First-principles data

Within DFT (r2SCAN), CaAgZn₁₁ [No. 12] is found to have a maximum ρλ over the transport axes of 12.9 ×10⁻¹⁶ Ω m². Ni₆ZnP₃ [No. 36] was studied in DFT (r2SCAN), where its maximum ρλ over the transport axes equals 51.9 ×10⁻¹⁶ Ω m². ScZr3Zn8 [R3m] was studied in DFT (r2SCAN), where its maximum ρλ over the transport axes equals 23.3 ×10⁻¹⁶ Ω m² and its spin polarisation of the current equals -14 %. Within DFT (r2SCAN), Pd₅Ag₇ [No. 12] is found to have a maximum ρλ over the transport axes of 16.8 ×10⁻¹⁶ Ω m². Sr3Mn2RhO9 [P-3m1] was studied in r2SCAN+U, where its maximum ρλ over the transport axes equals 39.0 ×10⁻¹⁶ Ω m² and its spin polarisation of the current equals 37 %. Sr₆MgAu [No. 38] was studied in DFT (r2SCAN), where its maximum ρλ over the transport axes equals 46.1 ×10⁻¹⁶ Ω m². Y₄C₂SbS [No. 187] was studied in DFT (r2SCAN), where its maximum ρλ over the transport axes equals 370 ×10⁻¹⁶ Ω m². ZrTaFe [No. 74] was studied in DFT (r2SCAN), where its maximum ρλ over the transport axes equals 37.3 ×10⁻¹⁶ Ω m². Within DFT (r2SCAN), Ce₂SnO₂ [No. 139] is found to have a maximum ρλ over the transport axes of 273 ×10⁻¹⁶ Ω m². Within DFT (r2SCAN), HfTa3B4 [Pmm2] is found to have a maximum ρλ over the transport axes of 28.7 ×10⁻¹⁶ Ω m². Within DFT (r2SCAN), Sr2Ag5Ga4 [Fmmm] is found to have a maximum ρλ over the transport axes of 22.8 ×10⁻¹⁶ Ω m². Within DFT (r2SCAN), Mg4Cu3 [I4/mmm] is found to have a maximum ρλ over the transport axes of 11.9 ×10⁻¹⁶ Ω m². NiPt₆Zn [No. 123] was studied in DFT (r2SCAN), where its maximum ρλ over the transport axes equals 9.36 ×10⁻¹⁶ Ω m². Within DFT (r2SCAN), Co₂Rh₃Ir₄ [No. 12] is found to have a maximum ρλ over the transport axes of 18.6 ×10⁻¹⁶ Ω m². Sr₈RhPdAu₂ [No. 10] was studied in DFT (r2SCAN), where its maximum ρλ over the transport axes equals 54.6 ×10⁻¹⁶ Ω m². Within DFT (r2SCAN), Ca₃MgNi₈ [No. 160] is found to have a maximum ρλ over the transport axes of 19.6 ×10⁻¹⁶ Ω m² and a spin polarisation of the current of -5 %. NdCu₄P₂ [No. 58] was studied in DFT (r2SCAN), where its maximum ρλ over the transport axes equals 44.8 ×10⁻¹⁶ Ω m². Within DFT (r2SCAN), Sc₅Mg₂RhPt₂ [No. 127] is found to have a maximum ρλ over the transport axes of 28.6 ×10⁻¹⁶ Ω m². Within DFT (r2SCAN), Mg₁₂Ag₆Al [No. 148] is found to have a maximum ρλ over the transport axes of 14.7 ×10⁻¹⁶ Ω m². ZrNi₂Ge₃ [No. 139] was studied in DFT (r2SCAN), where its maximum ρλ over the transport axes equals 50.7 ×10⁻¹⁶ Ω m². Within DFT (r2SCAN), Au₂Al₂Sn [No. 139] is found to have a maximum ρλ over the transport axes of 12.2 ×10⁻¹⁶ Ω m². Within DFT (r2SCAN), CaY2Al [P4/mmm] is found to have a maximum ρλ over the transport axes of 22.7 ×10⁻¹⁶ Ω m² and a spin polarisation of the current of 24 %. Ca₄ScS₅ [No. 139] was studied in DFT (r2SCAN), where its maximum ρλ over the transport axes equals 275 ×10⁻¹⁶ Ω m². MgPdIn₄ [No. 63] was studied in DFT (r2SCAN), where its maximum ρλ over the transport axes equals 26.2 ×10⁻¹⁶ Ω m². Rh8SnGe2 [Immm] was studied in DFT (r2SCAN), where its maximum ρλ over the transport axes equals 13.2 ×10⁻¹⁶ Ω m². Within DFT (r2SCAN), La₂CoCu [No. 11] is found to have a maximum ρλ over the transport axes of 32.4 ×10⁻¹⁶ Ω m². Within DFT (r2SCAN), Mg₃ZrCu₈ [No. 156] is found to have a maximum ρλ over the transport axes of 17.0 ×10⁻¹⁶ Ω m². Within DFT (r2SCAN), Hg [No. 166] is found to have a maximum ρλ over the transport axes of 14.0 ×10⁻¹⁶ Ω m². Hf4RhZn3 [P4/mmm] was studied in DFT (r2SCAN), where its maximum ρλ over the transport axes equals 28.9 ×10⁻¹⁶ Ω m². Sr₂YS₃ [No. 70] was studied in r2SCAN+rVV10, where its maximum ρλ over the transport axes equals 30.5 ×10⁻¹⁶ Ω m². ScPtIn₄ [No. 63] was studied in DFT (r2SCAN), where its maximum ρλ over the transport axes equals 41.2 ×10⁻¹⁶ Ω m². Within DFT (r2SCAN), NbIrZn₂ [No. 59] is found to have a maximum ρλ over the transport axes of 31.2 ×10⁻¹⁶ Ω m².